Calculated properties

Q: What does transition-state theory on r2SCAN+rVV10 give for the etch step (*Si)2(*SiI)SiI + I2(g) → (*Si)2SiI2 + *SiI2 (I2 breaking the Si-Si dimer bond) on dimer-reconstructed Si(100)-(2×1) surface with each dimer atom capped by one I (1.18 nm² cell) (remark: this method missed its lab check on barriers; a lower path may exist; includes the strain of a crowded layer)?
A: The log10 of the rate per vacant site in s⁻¹ for barrier crossing from the gas phase, 1 Torr and 25 °C is -46.8, the log10 of the rate per vacant site in s⁻¹ for barrier crossing from the gas phase, 1 Torr and 250 °C is -25.9, the log10 of the rate per vacant site in s⁻¹ for barrier crossing from the gas phase, 1 Torr and 600 °C is -14.6, the lg(k/s⁻¹) at 25 °C, reactant already adsorbed is -41.6, the lg(k/s⁻¹) at 250 °C, reactant already adsorbed is -18.3 and the lg(k/s⁻¹) at 600 °C, reactant already adsorbed is -5.9.

Q: What does transition-state theory on ωB97M-V//r2SCAN+rVV10 with a CCSD(T) cluster correction give for the reaction O-H* + Si2H6 → O-SiH3* + SiH4 (first ligand exchange) on amorphous SiO$_2$ surface with an OH density of 4.1 nm⁻² (1.45 nm² cell) (remark: r2SCAN+rVV10 missed its lab check on barriers; one patch of a glass that a learned potential made)?
A: The log₁₀ of the rate of crossing the barrier from the gas, per free site, in s⁻¹, at p = 1 Torr and T = 100 °C is -18.9, the log₁₀ of the rate of crossing the barrier from the gas, per free site, in s⁻¹, at p = 1 Torr and T = 200 °C is -14.6, the log₁₀ of the rate of crossing the barrier from the gas, per free site, in s⁻¹, at p = 1 Torr and T = 300 °C is -11.8, the log₁₀ of the rate of crossing the barrier from the gas, per free site, in s⁻¹, at p = 1 Torr and T = 400 °C is -9.8, the common logarithm of the rate constant in s⁻¹ for the adsorbed reactant to cross the barrier at 100 °C is -15.3 and the common logarithm of the rate constant in s⁻¹ for the adsorbed reactant to cross the barrier at 200 °C is -9.6.

Q: What does transition-state theory on HSE06-D3(BJ)//r2SCAN+rVV10 give for the reaction SiHCl3(g) → SiHCl2* + Cl* (dissociative adsorption; SiHCl2 goes to the Ge atom and Cl to the Si atom) at two neighbouring rebonded atoms at a step's foot (bare Si and bare Ge) on otherwise hydrogen-terminated Si(001) 2x1 surface with rebonded SB-type steps (4.73 nm² cell) (remark: r2SCAN+rVV10 missed its lab check on barriers)?
A: The log₁₀ of the rate of crossing the barrier from the gas, per free site, in s⁻¹, at p = 1 Torr and T = 400 °C is 3.7, the log₁₀ of the rate of crossing the barrier from the gas, per free site, in s⁻¹, at p = 1 Torr and T = 600 °C is 3.3, the log₁₀ of the rate of crossing the barrier from the gas, per free site, in s⁻¹, at p = 1 Torr and T = 800 °C is 3.0, the log₁₀ of the rate of crossing the barrier from the gas, per free site, in s⁻¹, at p = 1 Torr and T = 1000 °C is 2.9, the common logarithm of the rate constant in s⁻¹ for the adsorbed reactant to cross the barrier at 400 °C is 10.3 and the common logarithm of the rate constant in s⁻¹ for the adsorbed reactant to cross the barrier at 600 °C is 10.7.

Q: What does transition-state theory on HSE06-D3(BJ)//r2SCAN+rVV10 give for the etch step (*N)2(*NH)SiF + H2O(g) → (*N)(*NH)SiF(OH) + *NH (H2O breaking the Si-N back bond (to *N)) on β-Si3N4(0001) with 6.0 NH2 and 6.0 NH per nm² (1.50 nm² cell) (remark: r2SCAN+rVV10 missed its lab check on barriers; a lower path may exist)?
A: The log10 of the rate per vacant site in s⁻¹ for barrier crossing from the gas phase, 1 Torr and 25 °C is -34.4, the log10 of the rate per vacant site in s⁻¹ for barrier crossing from the gas phase, 1 Torr and 250 °C is -19.0, the log10 of the rate per vacant site in s⁻¹ for barrier crossing from the gas phase, 1 Torr and 600 °C is -10.6, the lg(k/s⁻¹) at 25 °C, reactant already adsorbed is -30.8, the lg(k/s⁻¹) at 250 °C, reactant already adsorbed is -12.9 and the lg(k/s⁻¹) at 600 °C, reactant already adsorbed is -3.4.